Relaxed structures from a DFT study of Cd on Al's site at the threading edge (a-type) dislocation in AlN (P63mc)

They can include metastable forms and reference structures, such as a clean host or a free molecule. Learned potentials proposed many of the starting structures, and made any amorphous part.

The defect in the dipole's cell (Al339CdN340, charge +1, net moment 2 μB), relaxed in r2SCAN:
680
Lattice="26.4386 0 -0.0002 1.6211 26.9622 -0.0001 0 0 9.9566" pbc="T T T"
Al 18.094 19.357 0.009
Al 16.888 22.143 0.001
Al 19.955 22.059 0.056
N 23.604 18.881 1.718
N 8.992 9.059 1.828
N 22.22 16.211 1.843
N 20.92 19.064 1.779
N 24.18 21.839 1.84
N 22.168 0.15 1.901
N 18.899 0.194 1.903
N 25.47 0.249 1.899
N 2.357 0.414 1.897
N 15.576 0.379 1.901
N 5.679 0.587 1.899
N 12.26 0.569 1.901
N 8.971 0.662 1.902
N 20.556 2.821 1.896
N 23.79 2.825 1.896
N 0.625 2.925 1.897
N 17.308 2.906 1.899
N 3.942 3.092 1.899
N 14.005 3.085 1.901
N 7.302 3.298 1.903
N 10.652 3.299 1.904
N 18.999 5.52 1.893
N 22.179 5.476 1.89
N 25.368 5.512 1.892
N 2.156 5.634 1.897
N 15.791 5.644 1.899
N 5.452 5.849 1.907
N 12.506 5.864 1.908
N 8.99 6.253 1.933
N 20.658 8.186 1.882
N 23.726 8.174 1.881
N 17.614 8.291 1.883
N 26.783 8.262 1.881
N 3.349 8.448 1.88
N 14.628 8.477 1.881
N 6.227 8.735 1.858
N 11.759 8.756 1.858
N 22.2 10.875 1.871
N 25.189 10.923 1.871
N 19.219 10.96 1.875
N 1.698 11.105 1.875
N 16.283 11.156 1.879
N 4.603 11.357 1.872
N 13.381 11.387 1.873
N 7.495 11.614 1.86
N 10.487 11.623 1.861
N 20.732 13.61 1.863
N 23.686 13.575 1.858
N 17.826 13.838 1.877
N 26.604 13.762 1.868
N 3.071 14.01 1.874
N 14.913 14.055 1.878
N 5.997 14.228 1.87
N 11.986 14.247 1.872
N 8.991 14.308 1.87
N 25.097 16.394 1.855
N 19.35 16.501 1.876
N 1.543 16.67 1.873
N 16.444 16.73 1.881
N 4.483 16.87 1.875
N 13.498 16.9 1.879
N 7.479 16.978 1.875
N 10.499 16.987 1.877
N 26.373 19.318 1.874
N 18.061 19.388 1.888
N 2.884 19.504 1.876
N 15.087 19.549 1.885
N 5.913 19.624 1.88
N 12.05 19.648 1.884
N 8.982 19.674 1.882
N 20.077 21.965 1.871
N 27.394 22.038 1.895
N 16.906 22.128 1.9
N 4.18 22.205 1.89
N 7.375 22.305 1.889
N 10.551 22.327 1.891
N 13.723 22.267 1.894
N 22.14 24.41 1.912
N 25.509 24.53 1.905
N 18.754 24.65 1.904
N 2.406 24.712 1.896
N 15.453 24.829 1.9
N 5.701 24.873 1.895
N 12.196 24.949 1.897
N 8.958 24.964 1.896
Al 22.198 17.949 2.443
Cd 22.137 20.884 2.376
Al 18.921 2.009 2.476
Al 22.171 1.962 2.475
Al 25.445 2.047 2.476
Al 2.313 2.205 2.477
Al 15.624 2.178 2.478
Al 5.648 2.385 2.478
Al 12.298 2.373 2.478
Al 8.976 2.473 2.479
Al 20.58 4.621 2.477
Al 23.779 4.624 2.476
Al 0.565 4.717 2.478
Al 17.372 4.707 2.478
Al 3.836 4.876 2.483
Al 14.113 4.875 2.482
Al 7.189 5.081 2.505
Al 10.761 5.087 2.502
Al 19.104 7.318 2.479
Al 22.189 7.271 2.477
Al 25.281 7.307 2.478
Al 1.913 7.424 2.482
Al 16.052 7.439 2.482
Al 4.914 7.613 2.484
Al 13.066 7.628 2.483
Al 7.744 7.91 2.486
Al 10.248 7.922 2.487
Al 20.687 9.976 2.476
Al 23.708 9.963 2.475
Al 17.694 10.088 2.479
Al 26.715 10.055 2.477
Al 3.232 10.246 2.477
Al 14.753 10.281 2.479
Al 6.133 10.515 2.476
Al 11.855 10.535 2.477
Al 8.994 10.761 2.478
Al 19.222 12.745 2.476
Al 22.201 12.651 2.471
Al 25.191 12.702 2.472
Al 1.69 12.899 2.473
Al 16.304 12.957 2.477
Al 4.598 13.148 2.475
Al 13.392 13.178 2.477
Al 7.512 13.368 2.479
Al 10.475 13.377 2.479
Al 23.7 15.333 2.466
Al 20.716 15.375 2.469
Al 26.619 15.543 2.469
Al 17.831 15.632 2.478
Al 3.073 15.804 2.474
Al 14.92 15.848 2.478
Al 6.008 16.003 2.477
Al 11.976 16.022 2.479
Al 8.991 16.079 2.478
Al 25.089 18.156 2.476
Al 19.432 18.296 2.479
Al 1.472 18.465 2.473
Al 16.522 18.523 2.481
Al 4.431 18.655 2.475
Al 13.54 18.685 2.479
Al 7.459 18.759 2.476
Al 10.508 18.768 2.477
Al 18.452 21.149 2.465
Al 25.843 21.06 2.456
Al 2.622 21.276 2.467
Al 15.267 21.329 2.475
Al 5.806 21.406 2.471
Al 12.117 21.432 2.475
Al 8.967 21.458 2.474
Al 23.884 23.602 2.466
Al 20.379 23.71 2.467
Al 27.232 23.818 2.469
Al 17.052 23.918 2.475
Al 4.093 23.988 2.472
Al 7.347 24.093 2.473
Al 10.57 24.117 2.475
Al 13.792 24.057 2.476
Al 22.151 26.258 2.473
Al 25.463 26.334 2.475
Al 18.819 26.445 2.476
Al 2.351 26.5 2.474
Al 15.5 26.627 2.476
Al 5.67 26.665 2.474
Al 12.217 26.749 2.476
Al 8.957 26.761 2.475
N 7.72 7.83 4.344
N 10.273 7.838 4.345
N 8.995 10.728 4.334
N 23.71 15.311 4.337
N 20.703 15.353 4.344
N 22.216 17.904 4.3
N 25.032 18.151 4.336
N 18.917 2.028 4.388
N 22.172 1.98 4.387
N 25.446 2.07 4.386
N 2.316 2.235 4.387
N 15.621 2.201 4.389
N 5.656 2.418 4.392
N 12.292 2.402 4.394
N 8.977 2.499 4.394
N 20.58 4.633 4.381
N 23.779 4.638 4.38
N 0.564 4.735 4.382
N 17.373 4.72 4.384
N 3.838 4.902 4.388
N 14.114 4.896 4.389
N 7.22 5.125 4.398
N 10.739 5.125 4.398
N 19.107 7.315 4.372
N 22.189 7.272 4.371
N 25.279 7.308 4.37
N 1.905 7.418 4.369
N 16.061 7.428 4.371
N 4.895 7.59 4.364
N 13.088 7.603 4.365
N 20.683 9.967 4.364
N 23.71 9.956 4.363
N 26.722 10.041 4.364
N 17.687 10.071 4.367
N 3.242 10.225 4.365
N 14.747 10.258 4.368
N 6.141 10.485 4.357
N 11.851 10.505 4.357
N 22.199 12.639 4.355
N 19.208 12.727 4.361
N 25.204 12.686 4.355
N 1.706 12.879 4.361
N 16.293 12.938 4.368
N 4.615 13.124 4.362
N 13.38 13.155 4.365
N 7.522 13.346 4.354
N 10.468 13.355 4.355
N 26.624 15.529 4.353
N 17.833 15.625 4.368
N 3.083 15.784 4.364
N 14.915 15.831 4.37
N 6.016 15.988 4.362
N 11.971 16.007 4.365
N 8.992 16.067 4.362
N 19.481 18.315 4.372
N 1.45 18.445 4.363
N 16.544 18.513 4.376
N 4.424 18.646 4.369
N 13.547 18.677 4.374
N 7.458 18.755 4.37
N 10.51 18.764 4.371
N 25.781 21.056 4.396
N 18.481 21.159 4.385
N 2.599 21.281 4.384
N 15.285 21.334 4.386
N 5.798 21.414 4.379
N 12.124 21.439 4.381
N 8.968 21.467 4.379
N 23.84 23.612 4.396
N 20.397 23.718 4.388
N 27.219 23.841 4.387
N 17.06 23.935 4.393
N 4.089 24.011 4.384
N 7.349 24.112 4.383
N 10.573 24.134 4.384
N 13.797 24.073 4.388
N 22.145 26.277 4.394
N 25.457 26.35 4.391
N 2.352 26.529 4.387
N 18.819 26.464 4.391
N 5.674 26.694 4.387
N 15.499 26.651 4.391
N 8.96 26.786 4.388
N 12.217 26.772 4.389
N 22.422 20.637 4.746
Al 5.435 5.854 4.944
Al 12.524 5.866 4.943
Al 8.988 6.287 4.866
Al 22.218 16.194 4.939
Al 18.897 0.225 4.965
Al 22.172 0.176 4.964
Al 25.472 0.274 4.964
Al 2.358 0.443 4.964
Al 15.572 0.406 4.966
Al 5.68 0.61 4.963
Al 12.257 0.591 4.964
Al 8.97 0.679 4.963
Al 20.557 2.84 4.963
Al 23.793 2.846 4.963
Al 0.625 2.949 4.962
Al 17.309 2.929 4.963
Al 3.939 3.117 4.962
Al 14.006 3.107 4.962
Al 7.303 3.322 4.957
Al 10.651 3.32 4.957
Al 19.005 5.53 4.961
Al 22.181 5.487 4.962
Al 25.364 5.525 4.961
Al 2.144 5.645 4.958
Al 15.804 5.653 4.958
Al 20.66 8.184 4.963
Al 23.725 8.174 4.963
Al 17.619 8.284 4.965
Al 26.78 8.258 4.963
Al 3.341 8.436 4.965
Al 14.637 8.464 4.966
Al 6.228 8.711 4.96
Al 11.758 8.73 4.96
Al 8.993 9.011 4.955
Al 19.213 10.947 4.965
Al 22.199 10.865 4.963
Al 25.195 10.911 4.963
Al 1.707 11.089 4.963
Al 16.277 11.139 4.965
Al 4.613 11.338 4.964
Al 13.372 11.367 4.965
Al 7.506 11.591 4.965
Al 10.478 11.6 4.965
Al 20.724 13.595 4.963
Al 23.691 13.559 4.961
Al 26.618 13.743 4.961
Al 17.818 13.822 4.965
Al 3.088 13.989 4.963
Al 14.901 14.033 4.967
Al 6.011 14.21 4.965
Al 11.974 14.228 4.967
Al 8.992 14.295 4.965
Al 25.096 16.372 4.955
Al 19.368 16.496 4.961
Al 1.55 16.648 4.963
Al 16.442 16.71 4.971
Al 4.49 16.855 4.966
Al 13.492 16.884 4.97
Al 7.482 16.969 4.967
Al 10.497 16.977 4.968
Al 23.524 18.982 4.966
Al 21.046 19.134 5.017
Al 26.33 19.295 4.964
Al 18.1 19.369 4.978
Al 2.862 19.492 4.969
Al 15.1 19.536 4.976
Al 5.905 19.621 4.968
Al 12.053 19.643 4.971
Al 8.98 19.673 4.968
Al 23.998 21.806 5.007
Al 27.359 22.049 4.965
Al 16.907 22.142 4.977
Al 4.169 22.217 4.966
Al 7.372 22.316 4.966
Al 10.551 22.335 4.967
Al 13.725 22.274 4.97
Al 22.146 24.452 4.967
Al 25.501 24.541 4.965
Al 2.403 24.735 4.966
Al 18.748 24.677 4.974
Al 5.701 24.894 4.965
Al 15.449 24.851 4.969
Al 8.958 24.98 4.965
Al 12.194 24.965 4.966
Al 20.035 22.021 5.064
N 6.227 8.735 6.836
N 11.759 8.757 6.836
N 8.992 9.059 6.806
N 22.2 10.873 6.849
N 25.189 10.92 6.849
N 7.495 11.614 6.838
N 10.487 11.623 6.839
N 20.732 13.608 6.841
N 23.686 13.569 6.836
N 26.607 13.756 6.846
N 5.997 14.228 6.849
N 8.991 14.308 6.848
N 22.22 16.192 6.796
N 25.1 16.375 6.829
N 19.371 16.52 6.85
N 23.588 18.958 6.82
N 26.362 19.31 6.84
N 22.167 0.148 6.879
N 18.899 0.196 6.881
N 25.468 0.245 6.877
N 2.356 0.413 6.876
N 15.576 0.378 6.879
N 5.679 0.586 6.877
N 12.26 0.569 6.88
N 8.971 0.662 6.88
N 20.556 2.821 6.874
N 23.79 2.824 6.874
N 0.624 2.923 6.875
N 17.308 2.906 6.877
N 3.941 3.091 6.877
N 14.005 3.084 6.879
N 7.302 3.298 6.881
N 10.652 3.299 6.882
N 18.999 5.52 6.871
N 22.179 5.475 6.868
N 25.368 5.512 6.87
N 2.156 5.633 6.876
N 15.791 5.644 6.877
N 5.452 5.849 6.886
N 12.506 5.864 6.886
N 8.99 6.253 6.912
N 20.658 8.185 6.86
N 23.726 8.174 6.859
N 17.614 8.291 6.862
N 26.784 8.261 6.859
N 3.349 8.447 6.858
N 14.628 8.478 6.86
N 19.219 10.96 6.853
N 1.699 11.103 6.853
N 16.285 11.159 6.857
N 4.603 11.357 6.85
N 13.381 11.388 6.852
N 17.83 13.845 6.856
N 3.072 14.009 6.852
N 14.915 14.056 6.856
N 11.986 14.247 6.851
N 1.541 16.667 6.852
N 16.45 16.732 6.859
N 4.482 16.87 6.853
N 13.501 16.9 6.857
N 7.479 16.978 6.854
N 10.5 16.987 6.855
N 21.005 19.196 6.886
N 18.079 19.391 6.857
N 2.877 19.502 6.855
N 15.095 19.547 6.864
N 5.911 19.624 6.858
N 12.053 19.647 6.862
N 8.982 19.674 6.86
N 24.079 21.793 6.911
N 20.036 21.97 6.876
N 27.383 22.035 6.868
N 16.896 22.127 6.877
N 4.177 22.203 6.867
N 7.374 22.304 6.867
N 10.551 22.327 6.869
N 13.72 22.266 6.871
N 22.135 24.415 6.89
N 25.498 24.517 6.88
N 18.757 24.646 6.883
N 2.403 24.708 6.875
N 15.453 24.828 6.879
N 5.7 24.872 6.873
N 12.196 24.949 6.876
N 8.958 24.963 6.874
Al 22.616 20.512 7.317
Al 22.201 12.648 7.449
Al 25.193 12.698 7.45
Al 23.702 15.323 7.442
Al 20.719 15.37 7.447
Al 26.619 15.536 7.448
Al 22.228 17.895 7.429
Al 25.073 18.134 7.434
Al 19.465 18.318 7.447
Al 25.843 21.049 7.435
Al 18.441 21.153 7.443
Al 2.619 21.275 7.444
Al 5.804 21.406 7.449
Al 27.226 23.815 7.449
Al 4.091 23.987 7.45
Al 18.921 2.01 7.454
Al 22.172 1.962 7.453
Al 25.444 2.045 7.454
Al 2.312 2.204 7.455
Al 15.624 2.178 7.455
Al 5.648 2.385 7.456
Al 12.298 2.373 7.456
Al 8.976 2.473 7.457
Al 20.58 4.621 7.455
Al 23.779 4.623 7.455
Al 0.565 4.716 7.456
Al 17.372 4.707 7.457
Al 3.836 4.876 7.461
Al 14.113 4.875 7.46
Al 7.189 5.081 7.483
Al 10.761 5.087 7.48
Al 19.104 7.317 7.457
Al 22.189 7.271 7.456
Al 25.281 7.306 7.456
Al 1.913 7.423 7.46
Al 16.052 7.439 7.46
Al 4.915 7.612 7.462
Al 13.066 7.629 7.461
Al 7.745 7.91 7.464
Al 10.249 7.922 7.465
Al 20.687 9.975 7.454
Al 23.708 9.962 7.453
Al 17.694 10.088 7.457
Al 26.716 10.053 7.455
Al 3.233 10.245 7.456
Al 14.754 10.282 7.457
Al 6.134 10.515 7.454
Al 11.856 10.536 7.455
Al 8.994 10.761 7.456
Al 19.222 12.744 7.453
Al 1.692 12.896 7.452
Al 16.307 12.961 7.455
Al 4.599 13.147 7.453
Al 13.393 13.179 7.455
Al 7.512 13.368 7.457
Al 10.475 13.377 7.458
Al 17.843 15.644 7.453
Al 3.073 15.803 7.452
Al 14.924 15.849 7.457
Al 6.008 16.003 7.455
Al 11.978 16.022 7.457
Al 8.992 16.079 7.456
Al 1.464 18.461 7.453
Al 16.536 18.523 7.459
Al 4.428 18.654 7.453
Al 13.544 18.684 7.457
Al 7.458 18.759 7.454
Al 10.509 18.768 7.455
Al 15.263 21.329 7.452
Al 12.115 21.432 7.453
Al 8.966 21.458 7.452
Al 23.862 23.598 7.454
Al 20.39 23.696 7.453
Al 17.053 23.916 7.45
Al 7.347 24.093 7.452
Al 10.57 24.117 7.453
Al 13.792 24.056 7.453
Al 22.149 26.259 7.452
Al 25.459 26.325 7.451
Al 18.82 26.445 7.452
Al 2.35 26.498 7.453
Al 15.5 26.627 7.454
Al 5.67 26.664 7.452
Al 12.217 26.749 7.454
Al 8.957 26.761 7.453
N 19.107 7.314 9.35
N 22.189 7.272 9.349
N 25.279 7.307 9.348
N 1.906 7.418 9.347
N 16.061 7.428 9.349
N 4.896 7.59 9.342
N 13.087 7.603 9.343
N 7.721 7.83 9.322
N 10.272 7.837 9.322
N 20.683 9.965 9.342
N 23.71 9.954 9.341
N 26.723 10.04 9.342
N 17.686 10.07 9.345
N 3.242 10.224 9.343
N 14.746 10.258 9.346
N 6.141 10.485 9.335
N 11.85 10.505 9.336
N 8.995 10.728 9.313
N 22.199 12.635 9.333
N 19.206 12.722 9.338
N 25.206 12.681 9.334
N 1.708 12.876 9.34
N 16.29 12.936 9.345
N 4.615 13.124 9.341
N 13.379 13.155 9.343
N 7.522 13.345 9.332
N 10.468 13.355 9.333
N 20.702 15.343 9.326
N 23.713 15.301 9.318
N 26.628 15.522 9.334
N 17.828 15.618 9.342
N 3.085 15.783 9.342
N 14.913 15.83 9.348
N 6.017 15.988 9.34
N 11.971 16.007 9.343
N 8.992 16.067 9.34
N 22.225 17.843 9.263
N 25.063 18.128 9.297
N 19.445 18.284 9.32
N 1.458 18.444 9.343
N 4.427 18.646 9.346
N 7.459 18.755 9.348
N 10.509 18.764 9.349
N 22.585 20.582 9.295
N 18.917 2.029 9.366
N 22.172 1.981 9.365
N 25.446 2.071 9.363
N 2.317 2.236 9.365
N 15.62 2.204 9.367
N 5.657 2.418 9.371
N 12.292 2.402 9.372
N 8.977 2.5 9.372
N 20.581 4.633 9.359
N 23.779 4.638 9.358
N 0.564 4.735 9.36
N 17.373 4.721 9.362
N 3.838 4.902 9.366
N 14.113 4.897 9.367
N 7.22 5.125 9.376
N 10.739 5.125 9.376
N 16.537 18.512 9.354
N 13.544 18.676 9.352
N 25.824 21.045 9.356
N 18.447 21.152 9.368
N 2.608 21.282 9.36
N 15.274 21.334 9.365
N 5.801 21.415 9.357
N 12.121 21.439 9.359
N 8.967 21.467 9.357
N 23.847 23.628 9.373
N 20.386 23.737 9.371
N 27.221 23.839 9.366
N 17.057 23.935 9.371
N 4.091 24.011 9.363
N 7.349 24.113 9.362
N 10.573 24.134 9.362
N 13.796 24.073 9.366
N 22.144 26.279 9.374
N 25.46 26.352 9.367
N 2.352 26.53 9.365
N 18.816 26.474 9.367
N 5.675 26.695 9.366
N 15.498 26.653 9.369
N 8.96 26.786 9.366
N 12.217 26.772 9.367
Al 8.988 6.286 9.844
Al 23.535 18.983 9.821
Al 18.898 0.227 9.943
Al 22.174 0.176 9.941
Al 25.473 0.275 9.941
Al 2.358 0.443 9.942
Al 15.57 0.411 9.944
Al 5.68 0.61 9.941
Al 12.256 0.592 9.942
Al 8.97 0.68 9.941
Al 20.558 2.841 9.942
Al 23.793 2.846 9.941
Al 0.625 2.949 9.94
Al 17.309 2.93 9.941
Al 3.939 3.117 9.94
Al 14.005 3.108 9.94
Al 7.303 3.322 9.935
Al 10.651 3.321 9.935
Al 19.005 5.53 9.94
Al 22.181 5.487 9.94
Al 25.364 5.524 9.939
Al 2.144 5.645 9.936
Al 15.804 5.653 9.936
Al 5.436 5.853 9.923
Al 12.523 5.866 9.921
Al 20.66 8.183 9.942
Al 23.725 8.173 9.941
Al 17.619 8.283 9.943
Al 26.78 8.257 9.942
Al 3.341 8.436 9.943
Al 14.637 8.464 9.944
Al 6.228 8.711 9.938
Al 11.758 8.731 9.938
Al 8.993 9.011 9.933
Al 19.212 10.944 9.944
Al 22.199 10.863 9.942
Al 25.196 10.909 9.942
Al 1.708 11.087 9.942
Al 16.276 11.138 9.943
Al 4.614 11.338 9.942
Al 13.372 11.367 9.944
Al 7.506 11.591 9.943
Al 10.478 11.6 9.944
Al 20.722 13.586 9.942
Al 23.694 13.552 9.94
Al 26.619 13.74 9.939
Al 17.815 13.818 9.942
Al 3.088 13.989 9.941
Al 14.9 14.033 9.945
Al 6.011 14.21 9.943
Al 11.974 14.228 9.945
Al 8.992 14.295 9.943
Al 22.221 16.167 9.943
Al 25.099 16.37 9.932
Al 19.359 16.481 9.942
Al 1.551 16.647 9.94
Al 16.44 16.707 9.948
Al 4.491 16.855 9.944
Al 13.491 16.883 9.948
Al 7.482 16.969 9.945
Al 10.496 16.977 9.946
Al 21.026 19.049 9.908
Al 26.337 19.287 9.947
Al 2.867 19.493 9.947
Al 5.907 19.621 9.946
Al 12.052 19.643 9.949
Al 8.98 19.673 9.946
Al 24.048 21.789 9.902
Al 27.372 22.047 9.945
Al 4.173 22.218 9.945
Al 7.372 22.316 9.945
Al 10.55 22.336 9.946
Al 13.72 22.275 9.949
Al 22.152 24.453 9.946
Al 25.503 24.544 9.944
Al 2.404 24.736 9.943
Al 5.701 24.895 9.943
Al 15.447 24.853 9.947
Al 8.958 24.981 9.943
Al 12.193 24.966 9.945
Al 15.096 19.535 9.953
Al 18.738 24.694 9.951
